compound & symmetry & system & functional & remark & result \\
\hline
Ca₂SnO₄ & Pbam, No. 55 & Ge on the Sn site (Ge_Sn), on 1 of 8 sublattice sites & DFT-r2SCAN & - & lattice constant a 5.735 Å; cell length b 9.667 Å; unit-cell edge length c 3.248 Å; avg. dopant–NN distance (6 neighbors) 1.970 Å; volumetric strain based on volume per atom -1.203 % \\
BaIrP & Cmce & (010) surface, 7.7 Å film & DFT-HSE06 & - & IP 4.0 eV \\
NaAgF₂ & R3̄m, No. 166 & Hg on the Na site (Hg_Na), on 1 of 7 sublattice sites & optPBE-vdW & doubtful: it includes the strain energy of another functional's geometry & substitution energy 4.7 eV \\
chalcopyrite AgInSe2 & I-42d & Ca substituting for Ag, 1 in 8 & DFT-r2SCAN & - & substitution energy -2.5 eV \\
Cd₂GeAs₄ & Pnma, No. 62 & - & r²SCAN+rVV10 & - & E_f -0.1 eV/atom \\
Ru₅Rh(100) & C2/m, No. 12 & slab thickness = 9.4 Å & DFT-HSE06 & doubtful: it includes the strain energy of another functional's geometry & γ_surf 3.3 J/m² \\
Ag₅Cu₂ & I4/mmm, No. 139 & neutral Ag monovacancy (V_Ag) (site 3 of 3), supercell of 35 atoms, under silver-rich conditions & DFT-r2SCAN & - & energy of formation 0.8 eV \\
YCuS₂ & P2₁/c, No. 14 & neutral Cu monovacancy (V_Cu), 32-site supercell & DFT-r2SCAN & - & calculated largest eigenvalue gap in the neighborhood of the Fermi level 1.683 eV; calculated E_LUMO − E_HOMO 0.000 eV \\
In₃BiTe₄(100) & I4/mmm, No. 139 & slab thickness = 12.5 Å & DFT-HSE06 & - & work function Φ 4.4 eV \\
LiNbO3-type ZnTiO₃ & - & Mg on the Ti site (Mg_Ti), Mg doping level: 25% & optB86b-vdW & - & total spin magnetic moment of the cell 1.996 μB; highest spin magnetic moment among all atomic sites 0.330 μB \\
Sc6Ge2PTe3 & C2/m & (010) surface, 11.8 Å film & DFT-PBEsol & - & γ_surf 1.3 J/m² \\
PtV2Se6 & C2/m & sheet, 1 layer & HISS & - & calculated band gap 0.0 eV \\
Ag₃BiO₄ & P4̄3n, No. 218 & - & DFT-HSE06 & - & calculated band gap 0.0 eV \\
SnF3 & Fm-3m & (001) surface, 13.0 Å film & DFT-HSE06 & - & γ_surf 0.1 J/m² \\
BaIrIn₄ & Pmma, No. 51 & Al on the In site (Al_In) (next to 2 Ir), on 1 of 16 sublattice sites & DFT-PBEsol & - & substitution energy -0.6 eV \\
Ta₅Pt(010) & Cmmm, No. 65 & slab thickness = 13.5 Å & DFT-r2SCAN & - & γ_surf 3.1 J/m² \\
Y₂C & - & (11-20) film, thickness ≈ 7 Å, La substituted for the outermost Y & r²SCAN+SOC & - & work function Φ 2.4 eV \\
MoCo₂Al(110) & P4/mmm, No. 123 & slab thickness = 9.5 Å & MS1 & doubtful: it includes the strain energy of another functional's geometry & γ_surf 3.0 J/m² \\
BaAg₄Sb₂(001) & P4₂/mnm, No. 136 & slab thickness = 11.2 Å & HSEsol & - & DOS within ~0.2 eV of E_F 0.202 states/eV per atom \\
Pt₄Ag₂Se₇S & C2, No. 5 & pair in the close arrangement & DFT-r2SCAN & - & minimum distance between the two sulfur atoms 3.191 Å \\
SrSn₂Ge₂(101̄1) & P3̄m1, No. 164 & slab thickness = 10.6 Å & DFT (LDA) & - & work function Φ 3.9 eV \\
Ni2AgIn & P-6m2 & Mg substituting for In (9-fold site), 1 in 9 & DFT-HSE06 & - & DOS within ~0.4 eV of E_F 0.461 states/eV per atom \\
Y₂SbTe(112̄0) & R3̄m, No. 166 & slab thickness = 8.6 Å & PET-OMat-S (machine-learned potential) & - & γ_surf 0.8 J/m² \\
Sr2PbGe2 & Cmmm & - & rev-vdW-DF2 & doubtful: it includes the strain energy of another functional's geometry & E_f -0.6 eV/atom \\